Calculated properties

- non-crystalline tantalum aluminum gallium oxide (Ta0.69Al0.26Ga0.05O2.19): r2SCAN+rVV10 (remark: a learned potential made the glass) harmonic heat capacity (100 K) 0.138 J/(g K), harmonic heat capacity (150 K) 0.206 J/(g K), harmonic heat capacity (200 K) 0.261 J/(g K), harmonic heat capacity (250 K) 0.303 J/(g K), harmonic heat capacity (300 K) 0.335 J/(g K), harmonic heat capacity (400 K) 0.379 J/(g K)